Simulation summary

KAu4Sn2 (I4/mcm), neutral K interstitial, 28-atom cell
functional: PBE
near-Fermi-level density of states (DOS, window half-width ≈ 0.4 eV): 0.326 states/eV per atom

Ru5Pt3 (Pmm2)
functional: PBE
near-Fermi-level density of states (DOS, window half-width ≈ 0.4 eV): 1.195 states/eV per atom

In$_4$Al$_3$GaP$_4$As$_4$ (P1)
functional: PET-OMat-S (machine-learned potential)
bulk modulus B: 62 GPa

Cd$_3$S$_2$Te (C2/m)
functional: optB88-vdW
mean atomic volume: 23.9 Å3/atom

TaVC2 (P4/mmm), (110) surface, 4.3 Å film
functional: r2SCAN
near-Fermi-level density of states (DOS, window half-width ≈ 0.2 eV): 0.461 states/eV per atom

MoB$_4$ (Immm), $\mathrm{Cd_{B}}$, 1/20 substitution
functional: PBEsol
substitutional energy: 4.09 eV

Co (Fm$\bar{3}$m)
functional: PBEsol
magnetization M: 1.60 μB per atom
measured: saturation moment per atom 1.7 μB (close-packed cubic)

GeAlAsSe(110) (P4/mmm), film thickness 8.2 Å
functional: PBE
near-Fermi-level density of states (DOS, window half-width ≈ 0.2 eV): 0.276 states/eV per atom

TaMo$_2$N$_3$ (Pmm2), $\mathrm{Nb_{Ta}}$, Nb doping level: 12.5%
functional: PBEsol
near-Fermi-level density of states (DOS, window half-width ≈ 0.4 eV): 0.436 states/eV per atom

PtBiTe (P2$_1$3), $\mathrm{Cl_{Te}}$, 1/8 substitution
functional: SevenNet-l3i5 (machine-learned potential)
substitutional energy: 0.46 eV

BeFeCoSi (F$\bar{4}$3m)
functional: SevenNet-0 (machine-learned potential)
polycrystalline P-wave velocity: 6.666 km s⁻¹
transverse elastic wave velocity in the polycrystal: 3.048 km s⁻¹
elastic Debye temperature θ$_D$: 479.1 K

Hf$_3$Ge$_2$(100) (P4/mbm), film thickness 7.2 Å
functional: PET-OMat-S (machine-learned potential)
surface energy σ: 2.07 J m⁻²